Computed values

The reaction Nb-O + HF → Nb-F + H-O of one molecule with one Nb-O bond in a-Nb2O5 (at one 3.99 Å bond picked for a low transition state, with the attacked Nb bonded to 6 O, and the leaving O to 2 Nb at angles of 55° and 167° to the bond, in the product) was studied in r2SCAN+rVV10 (remark: a learned potential made the glass; other bonds change too; the molecule falls apart with no barrier; the attacked bond doesn't fully break), where its Bader charge on Nb at the site of attack equals 2.92 e, its net Bader charge on the departing O equals -1.24 e, its Bader charge of the fluorine from the molecule equals -0.67 e and its Bader charge of the transferred hydrogen equals 0.68 e.